Calculated properties

When Al-doped rutile TiO₂ with 1 Al replacing Ti and 1 interstitial H per 8 formula units (lowest arrangement found, (101) film clamped to the lattice of RuO2, space group P1, the ideal rutile cell's axes) is calculated with r2SCAN+rVV10 (remark: not checked against measurements; for one orientation of the dopants; the film keeps a shear from its dopants' order), the lattice constant a is 4.658 Å, the lattice constant b is 4.410 Å and the lattice constant c is 2.951 Å.

When the gas-phase abstraction Ir(EtCp)(CO)2 + O → Ir(cyclo[C(CH2CH2)CHCHCHCH])(CO)2 + OH is calculated with ωB97M-V//ωB97X-D3(BJ), the Eckart tunneling factor at the highest transition state (100 °C) is 1, the Eckart tunneling factor at the highest transition state (200 °C) is 1, the Eckart tunneling factor at the highest transition state (300 °C) is 1 and the Eckart tunneling factor at the highest transition state (400 °C) is 1.

When the Si-Si cleavage step of SiGe etching by aqueous HF (modeled with the Si(OH)₃-Si(SiH₃)₂GeH₃ cluster) (3 further explicit waters, etchant at 1 mol/L, associative path) is calculated with ωB97M-V/C-PCM//B3LYP-D4 (remark: this method missed its lab check; the change with temperature is unreliable), the log10 of the Eyring rate per bond in s⁻¹ (80 °C, 1 mol/L of etchant) is 2.2.

We ran LAK on r2SCAN geometries on an O atom (bonded to 2 Ga and 1 Zn; 2.97 Å from the defect) at an O vacancy (charge 0; the missing O was bonded to 3 Ga; nearest metals Ga at 1.6 Å, Ga at 1.7 Å, Ga at 2.3 Å, Ga at 3.2 Å and Ga at 3.3 Å) in amorphous gallium zinc oxide with an atomic Ga:Zn ratio of 5:1 (remark: such values missed their lab check; a learned potential made the glass; includes a lasting rearrangement of the glass) and found that its quadrupole coupling C_Q of ¹⁷O is 4.80 MHz.